compound & space group & case & functional & remark & result \\
\hline
ZnGaInO$_4$ & P2/m, no. 10 & $\mathrm{Li_{Zn}}$-$\mathrm{F_{i}}$, chemically ordered cations, lowest-energy relaxed structure in each charge state & HSE06 & the pair may not be bound; not checked against measurements & lowest principal elastic dipole moment at charge -2 and E$_F$ = E$_v$ (positive sign: defect expands the lattice) -0.3 eV; intermediate principal value of the elastic dipole tensor (positive = expansive) for charge state -2, Fermi level at the VBM 10.3 eV; largest principal value of the elastic dipole tensor in charge state -2 with the Fermi level at the VBM (positive for lattice expansion) 14.8 eV \\
polar orthorhombic HfO$_2$ & Pca2$_1$, no. 29 & $\mathrm{Ar_{i}}$, in the energetically most favorable arrangement on its migration route & HSE06 & not checked against measurements & lowest principal value of the force dipole tensor at defect charge q = 0 (positive when it dilates the crystal) 17.3 eV; second-largest principal component of the elastic dipole tensor for charge state 0 (positive if the defect expands the lattice) 24.5 eV; elastic dipole tensor, max. principal value (q = 0, > 0 for expansion) 35.2 eV \\